With r²SCAN, we obtain for monoclinic InLi5O4 (P2/m, no. 10) a formation energy per atom of -2.02 eV atom⁻¹.
With MS-PBEl, we obtain for tetragonal Pd3Sc2Mg (P4/mmm, no. 123) (at 5 GPa) an average volume per atom of 16.7 Å³ per atom.